First-principles data

crystal; space group; theory; result
Tl3TiSb3S8; R-3m; r2SCAN+rVV10; "electron density of states mass 0.19 m_e; effective density of conduction states at 300 K 2.1e+18 per cm³; distance to the next conduction band 0.72 eV; hole mass 0.39 m_e; hole density of states mass 0.92 m_e; effective density of valence states at 300 K 2.2e+19 per cm³"
Na4Au2SbAs; Amm2; DFT (r2SCAN); "mean Bader charge (Na) 0.82 e; mean Bader charge (Au) -0.65 e; mean Bader charge (Sb) -0.98 e; mean Bader charge (As) -1.00 e"